Computed values

At the SevenNet-0 (machine-learned potential) level, orthorhombic SiGe (Pnnm) shows a θ_D^el of 353.6 K.

According to GGA-PBEsol, orthorhombic Mg2AlSi2 (Immm) has a θ_D^el of 422.2 K.

According to GGA-PBEsol, orthorhombic Hf2Zr4RuSn2 (Amm2) has a θ_D^el of 279.8 K.

According to r²SCAN, tetragonal CuAlSiO4 (I-4) has a θ_D^el of 460.4 K.

At the r²SCAN level, tetragonal Ba4SbTe2I (I4/mmm) shows a θ_D^el of 168.3 K.

At the r²SCAN level, monoclinic ZrV6Mn2 (C2/m) shows a θ_D^el of 363.2 K.

According to GGA-PBEsol, orthorhombic In5BiSe4 (Immm) has a θ_D^el of 181.0 K.

At the GGA-PBEsol level, trigonal CaSnTeO6 (P312) shows a θ_D^el of 435.6 K.